surface reaction CH<sub>2</sub>CHO_ads → CHCHO_ads + H_ads on single-crystal Mo(321); RPBE//rev-vdW-DF2; reaction barrier measured from the adsorbed reactant 0.54 eV